{"formula": "rhombohedral Si11 Sn1", "sg": "R3", "xc": "LDA", "lowest optical phonon at the zone centre (negative if imaginary) [cm⁻¹]": 78.40}
{"formula": "cubic Al1 Ga3 N4", "sg": "P-43m", "case": "-1% uniaxial strain along [111]", "xc": "PBE", "lowest optical phonon at the zone centre (negative if imaginary) [cm⁻¹]": 186.2, "mean electronic relative permittivity": 5.572, "long-wavelength refractive index (mean over directions)": 2.361, "birefringence (extraordinary less ordinary index)": -0.016}
{"formula": "2H-SnS2", "case": "+1% biaxial strain in the (0001) plane", "xc": "PBE+D3(BJ)", "lowest optical phonon at the zone centre (negative if imaginary) [cm⁻¹]": 196.3}
{"formula": "tetragonal Ga2 Ru1", "sg": "P4/mmm", "xc": "PBE", "lowest optical phonon at the zone centre (negative if imaginary) [cm⁻¹]": 119.0}